* Ta_3 supported on non-terminated Si(100) with a p(2×2) buckled-dimer structure, lowest-energy structure found, unreacted with the surface: r²SCAN+rVV10 (remark: this method missed its lab check; an atom lies within the surface; rests on an intact structure that is metastable against reacting with the surface; the flat form isn't level) per-atom energy with the bulk metal as zero 1.33 eV, mean adsorption energy per atom relative to free atoms (positive = exothermic) 6.97 eV